* Hf2MoWFe8 in P3m1: optB88-vdW (remark: doubtful) density of states within about 0.4 eV of the Fermi energy 1.320 states/eV per atom, spin polarisation near the Fermi level 1.32 %, maximum site-projected spin moment 0.968 μB
* trigonal ordered SnSSe0.5Te0.5 in P3m1, As-for-Te substitution (AsTe), 1/4 substitution: DFT (LDA) density of states within about 0.4 eV of the Fermi energy 0.257 states/eV per atom